Simulation summary

Task: estimate the r2SCANh result for monoclinic Zr2TiPtS8 (#10) (+3.6% uniaxial strain along [010]).
Answer: calculated bandgap 1.08 eV